Calculated properties

Q: What does r2SCAN+rVV10 give for GeSiSe3 (C2/m) (remark: without LO-TO splitting)?
A: The maximum zone-center phonon frequency (no LO-TO splitting) is 492 cm⁻¹.